First-principles data

r2SCAN+rVV10//rev-vdW-DF2 gives the reaction Ni(iPr-dad)2* → Ni(CH3CH(CH3)NCHCHNC(CH3)CH3)(iPr-dad)* + H* on Ni/Si-terminated NiSi(111) precovered with 2.6 H per nm² (1.54 nm² cell, iPr-dad: 1,4-diisopropyl-1,4-diazabutadiene) (remark: the same calculation in rev-vdW-DF2 missed its lab check on clean surfaces' barriers; any barrier to entering the layer is left out) a transition-state energy relative to the gas-phase reactant of -1.33 eV.

r2SCAN on HSE06 geometries predicts that Pt on Al's site in α-Al2O3 (R-3c) (charge -2, spin 1/2, about C1 symmetry, nucleus: O with 4 Al at 1.86 to 1.99 Å, 2.82 Å from the atom with the most spin) (remark: this charge is never the stable one; in a test radical the isotropic part was over 25% off the all-electron value) has a Fermi contact hyperfine coupling a$_{iso}$ of ¹⁷O of -3.62 MHz and a uniaxial hyperfine constant b of the oxygen-17 nucleus (A∥ = a + 2b) of -1.26 MHz.

HSE06 predicts that the (Ca$_{Y}$–Ca$_{Y}$) defect complex in bixbyite yttrium oxide (in its lowest form at each charge) (remark: the pair may not be bound; not checked against measurements) has a transition level ε(0/-2) measured from the VBM of 1.12 eV, a ∂(ε(0/-2) − E$_{VBM}$)/∂P of -2 meV/GPa and a d(E$_C$ − E$_T$)/dp, 0/-2 level of 31 meV/GPa.

r2SCAN on r2SCAN+rVV10 geometries gives a surface O atom (bonded to 2 Hf, and to Ta of the adsorbate; 1.2 Å below the adsorbate-free surface's top heavy atom) beside the adsorbed product of the step O-H* + Ta(NMe2)5 → O-Ta(NMe2)4* + HNMe2 on non-crystalline HfO$_2$ carrying 6.7 OH per nm² of surface (coverage 0.84 per nm²) (remark: one small patch, and a learned potential made the glass; the product may have lower forms) a ground-state q$_{Bader}$(O) of -1.29 e and a Bader charge of O with the core hole (hole charge included) of -0.79 e.